DFT results

When MoO2Cl2 on H-terminated Si(111), all top-layer Si dangling bonds capped by H (coverage 0.87 × 10¹⁴ cm⁻², molecular state) is calculated with CCSD(T)-corrected RPA+rSE//r2SCAN+rVV10 (remark: not checked against measurements; at best metastable, as a reacted form is lower in r2SCAN+rVV10), the ΔE_ads (negative means binding) is -0.34 eV.
When a neutral Mn atom interacting with a neutral Ga atom in vacuum (lowest electronic state identified) is calculated with scalar-relativistic r2SCAN, the energy of the next electron configuration found above the lowest at 0.5 Å separation is 0.78 eV, the energy of the next electron configuration found above the lowest at 0.6 Å separation is 0.64 eV, the energy of the next electron configuration found above the lowest at 0.7 Å separation is 0.55 eV, the energy of the next electron configuration found above the lowest at 0.8 Å separation is 0.71 eV, the energy of the next electron configuration found above the lowest at 1.1 Å separation is 0.11 eV and the energy of the next electron configuration found above the lowest at 1.2 Å separation is 0.23 eV.
When an N dangling bond (backed by three Ga) near the interface of SiO2 on the polar faces of GaN (1.0 Å into the GaN from interface 2, the N face, (000-1), of GaN against SiO2, total charge 0, reaction: N• + H2 → N-H + H) is calculated with LC-ωPBE + transition-state theory with a kT/h prefactor (remark: one path at one site in one model; the reactants have a lower arrangement; not checked against measurements), the common logarithm of the forward rate coefficient in s⁻¹, with zero-point correction, at 125 °C is 7.7 and the common logarithm of the forward rate coefficient in s⁻¹, with zero-point correction, at 400 °C is 10.1.
When an O atom (bonded to 1 In and 2 Ga; 2.43 Å from the defect) at interstitial H (charge -1; as H on metal; nearest metals Zn at 1.8 Å, Ga at 1.8 Å, In at 2.1 Å, In at 2.7 Å and Zn at 3.1 Å) in InGaZnO4 in the amorphous state is calculated with DFT (r2SCAN) (remark: such values missed their lab check; a learned potential made the glass; usually not the lowest form at this charge), the ¹⁷O QCC (C_Q) is 4.91 MHz and the η_Q is 0.14.
We ran rev-vdW-DF2//r2SCAN+rVV10 on a neutral Zn atom on Ga's site in H/GaN(0001) (H adatoms at 0.75 per surface atom, 1.05 nm² cell) (remark: r2SCAN+rVV10 missed its lab check; the polar slab has an unscreened field) and found that its segregation energy from the fifth atomic layer to the top atomic layer (a covered site) (negative if favourable) is 0.22 eV, its segregation energy from the fifth atomic layer to the top atomic layer (a threefold site) (negative if favourable) is -0.51 eV and its seg. energy (5th → 3rd atomic plane, negative if the 3rd is preferred) is -0.01 eV.
We ran harmonic transition-state theory on rev-vdW-DF2 on the surface dissociation step CH3CCHCCH2* + * → CH2CCHCCH2* + H* on Al/Sc-terminated Al3Sc(111) (remark: this method missed its lab check on barriers) and found that its log10 of the forward rate coefficient in s⁻¹ at 200 °C is 5.3, its log10 of the forward rate coefficient in s⁻¹ at 300 °C is 6.6, its log10 of the forward rate coefficient in s⁻¹ at 400 °C is 7.6 and its 300 °C reverse rate constant per site at unit coverages, log10(k/s⁻¹) is 8.2.
When BaNi2P2 (No. 139) (relaxed using the r2SCAN functional) is calculated with PBEsol + Boltzmann transport with a constant mean free path (remark: the same calculation in r2SCAN missed its lab check; so anisotropic that a polycrystal's value can lie far from the mean), the apparent charge-carrier density from the modulus of the mean Hall constant at 295 K is 12.4 ×10²² cm⁻³ and the Hall mobility at 295 K divided by the mean free path in nm is 0.493 cm² V⁻¹ s⁻¹.
We ran optB88-vdW//r2SCAN+rVV10 on tricarbonyl(trimethylenemethane)ruthenium adsorbed on a full inhibitor layer of isopropanol (bound by iPrOH → C3H7O* + ½ H2; 3.8 per nm²), less one molecule per cell, on clean ruthenium (0001) surface (1.57 nm² of surface per supercell) (remark: not checked against measurements; the inhibitors move aside, over an unknown barrier) and found that its adsorption energy for molecular (undissociated) adsorption, negative if favorable is -2.49 eV.